Task: estimate the r2SCAN result for an O atom (bonded to 1 Ga and 2 Zn; 3.75 Å from the defect) at an O vacancy holding one H (charge +1; as H on metal; the missing O was bonded to 1 Ga and 2 Zn; nearest metals Ga at 1.8 Å, Zn at 1.9 Å, Zn at 2.6 Å, Zn at 3.4 Å and Ga at 3.4 Å) in amorphous Ga-Zn mixed oxide with a molar Ga-to-Zn ratio of 1:2 (remark: not checked against measurements; a learned potential made the glass; without the cell's charged background, about 0.2 eV higher per unit of positive charge; with the core hole its sign may differ).
Answer: O 1s XPS binding energy shift (initial-state approximation) referenced to the mean of all O sites in the defect-free film -0.40 eV and defect-induced initial-state shift in the O 1s binding energy of the same atom 0.05 eV

Q: What does r2SCAN give for an O atom (bonded to 1 In and 2 Zn; 2.92 Å from the defect) at an O vacancy holding one H (charge -1; as H on metal; the missing O was bonded to 1 In, 1 Ga and 2 Zn; nearest metals Ga at 1.8 Å, Zn at 1.8 Å, In at 2.4 Å, Zn at 2.4 Å and Ga at 2.6 Å) in a-In–Ga–Zn–O with cation ratio In:Ga:Zn = 3:2:1 (remark: not checked against measurements; a learned potential made the glass; it may ionize in a larger cell; metals trap two of the electrons, and in HSE06 such forms are almost never as stable as charge +1; without the cell's charged background, about 0.2 eV higher per unit of positive charge; with the core hole its sign may differ)?
A: The O 1s XPS binding energy shift (initial-state approximation) referenced to the mean of all O sites in the defect-free film is -0.34 eV and the defect-induced initial-state shift in the O 1s binding energy of the same atom is -0.05 eV.

Task: estimate the r2SCAN result for an O atom (neighbours In at 2.06 Å (which has 6 O), In at 2.06 Å (7 O), In at 2.08 Å (6 O)) in amorphous In-Ga oxide (In:Ga = 2:1) (defect-free, quenched sample 7) (remark: not checked against measurements; a learned potential made the glass).
Answer: O 1s XPS binding energy shift (initial-state approximation) referenced to the mean of all O sites in the defect-free film -0.58 eV

Task: estimate the r2SCAN result for an O atom (bonded to 2 Ga and 1 Zn; 3.20 Å from the defect) at an O vacancy (charge 0; the missing O was bonded to 4 Zn; nearest metals Zn at 1.6 Å, Zn at 1.8 Å, Zn at 1.8 Å, Zn at 2.9 Å and Zn at 3.1 Å) in a-In–Ga–Zn–O with cation ratio In:Ga:Zn = 1:3:6 (remark: not checked against measurements; a learned potential made the glass; with the core hole its sign may differ).
Answer: O 1s XPS binding energy shift (initial-state approximation) referenced to the mean of all O sites in the defect-free film 0.17 eV and defect-induced initial-state shift in the O 1s binding energy of the same atom -0.10 eV

Task: estimate the r2SCAN result for an O atom (bonded to 1 Ga and 3 Zn; to 1 Ga and 2 Zn without the defect; 2.63 Å from the defect) at an O vacancy holding one H (charge -1; as H on metal; the missing O was bonded to 1 In, 1 Ga and 1 Zn; nearest metals Zn at 2.2 Å, Ga at 2.2 Å, In at 2.5 Å, Ga at 2.8 Å and Zn at 3.1 Å) in a-In–Ga–Zn–O with cation ratio In:Ga:Zn = 1:4:1 (remark: not checked against measurements; a learned potential made the glass; it may ionize in a larger cell; metals trap two of the electrons, and in HSE06 such forms are almost never as stable as charge +1; without the cell's charged background, about 0.2 eV higher per unit of positive charge; with the core hole its sign may differ).
Answer: O 1s XPS binding energy shift (initial-state approximation) referenced to the mean of all O sites in the defect-free film 0.30 eV and defect-induced initial-state shift in the O 1s binding energy of the same atom 0.37 eV

Task: estimate the r2SCAN result for an O atom (bonded to 1 Ga and 3 Zn; 2.48 Å from the defect) at interstitial H (charge -1; as H on metal; nearest metals Zn at 1.6 Å, Zn at 1.9 Å, In at 2.0 Å, Zn at 2.2 Å and In at 3.4 Å) in a-In–Ga–Zn–O with cation ratio In:Ga:Zn = 5:1:6 (remark: not checked against measurements; a learned potential made the glass; usually not the lowest form at this charge; without the cell's charged background, about 0.2 eV higher per unit of positive charge; with the core hole its sign may differ).
Answer: O 1s XPS binding energy shift (initial-state approximation) referenced to the mean of all O sites in the defect-free film 0.26 eV and defect-induced initial-state shift in the O 1s binding energy of the same atom 0.00 eV

Task: estimate the r2SCAN result for an O atom (bonded to 4 In; 3.57 Å from the defect) at an O vacancy (charge 0; the missing O was bonded to 4 In; nearest metals In at 2.0 Å, In at 2.1 Å, In at 2.3 Å, In at 2.8 Å and In at 3.4 Å) in In2O3 in the amorphous phase (remark: not checked against measurements; a learned potential made the glass; the structure isn't a minimum in HSE06; it may ionize in a larger cell; with the core hole its sign may differ).
Answer: O 1s XPS binding energy shift (initial-state approximation) referenced to the mean of all O sites in the defect-free film 0.21 eV and defect-induced initial-state shift in the O 1s binding energy of the same atom 0.13 eV

Task: estimate the r2SCAN result for an O atom (bonded to 2 In and 2 Ga; 3.37 Å from the defect) at an O vacancy with one H 3.2 Å away (charge -1; as H on metal; the missing O was bonded to 3 Ga; the metals nearest to the vacant site are Ga at 1.6 Å, In at 1.8 Å, Ga at 2.1 Å, Ga at 3.1 Å and Ga at 3.4 Å) in amorphous In-Ga mixed oxide with a molar In-to-Ga ratio of 1:5 (remark: not checked against measurements; a learned potential made the glass; metals trap two of the electrons, and in HSE06 such forms are almost never as stable as charge +1; without the cell's charged background, about 0.2 eV higher per unit of positive charge; with the core hole its sign may differ).
Answer: O 1s XPS binding energy shift (initial-state approximation) referenced to the mean of all O sites in the defect-free film -0.24 eV and defect-induced initial-state shift in the O 1s binding energy of the same atom -0.32 eV

Q: What does r2SCAN give for an O atom (neighbours Zn at 1.94 Å (which has 4 O), Zn at 1.99 Å (4 O), Zn at 2.10 Å (5 O), In at 2.15 Å (6 O); 3.1 Å from the defect) at an O vacancy (charge +2; the missing O was bonded to 4 Zn; nearest metals Zn at 2.2 Å, Zn at 2.2 Å, Zn at 2.3 Å, Zn at 2.6 Å and In at 2.9 Å) in amorphous In-Zn mixed oxide with a molar In-to-Zn ratio of 1:5 (remark: not checked against measurements; a learned potential made the glass; without the cell's charged background, about 0.2 eV higher per unit of positive charge; with the core hole its sign may differ)?
A: The O 1s XPS binding energy shift (initial-state approximation) referenced to the mean of all O sites in the defect-free film is -0.10 eV and the defect-induced initial-state shift in the O 1s binding energy of the same atom is -0.34 eV.

Q: What does r2SCAN give for an O atom (bonded to 2 In and 2 Zn; 3.31 Å from the defect) at interstitial H (charge -1; as a hydroxyl; nearest metals Zn at 2.4 Å, In at 2.5 Å, Zn at 2.6 Å, In at 2.8 Å and In at 3.1 Å) in amorphous In-Zn mixed oxide with a molar In-to-Zn ratio of 2:1 (remark: not checked against measurements; a learned potential made the glass; metals trap two of the electrons, and in HSE06 such forms are almost never as stable as charge +1; includes a lasting rearrangement of the glass; without the cell's charged background, about 0.2 eV higher per unit of positive charge; with the core hole its sign may differ)?
A: The O 1s XPS binding energy shift (initial-state approximation) referenced to the mean of all O sites in the defect-free film is 0.42 eV and the defect-induced initial-state shift in the O 1s binding energy of the same atom is -0.04 eV.

Task: estimate the r2SCAN result for an O atom (bonded to 1 In and 3 Zn; 3.69 Å from the defect) at an O vacancy (charge 0; the missing O was bonded to 2 In and 2 Zn; nearest metals Zn at 1.8 Å, In at 2.2 Å, In at 2.2 Å, Zn at 2.4 Å and Zn at 3.1 Å) in amorphous In-Zn mixed oxide with a molar In-to-Zn ratio of 1:3 (remark: not checked against measurements; a learned potential made the glass; it may ionize in a larger cell; with the core hole its sign may differ).
Answer: O 1s XPS binding energy shift (initial-state approximation) referenced to the mean of all O sites in the defect-free film 0.07 eV and defect-induced initial-state shift in the O 1s binding energy of the same atom 0.06 eV

Q: What does r2SCAN give for an O atom (bonded to 2 In, 1 Ga and 1 Zn; 3.23 Å from the defect) at an O vacancy (charge 0; the missing O was bonded to 2 In and 1 Ga; nearest metals In at 1.3 Å, In at 1.9 Å, Ga at 2.6 Å, Zn at 3.1 Å and In at 3.9 Å) in a-In–Ga–Zn–O with cation ratio In:Ga:Zn = 4:1:1 (remark: not checked against measurements; a learned potential made the glass; with the core hole its sign may differ)?
A: The O 1s XPS binding energy shift (initial-state approximation) referenced to the mean of all O sites in the defect-free film is 0.23 eV and the defect-induced initial-state shift in the O 1s binding energy of the same atom is 0.03 eV.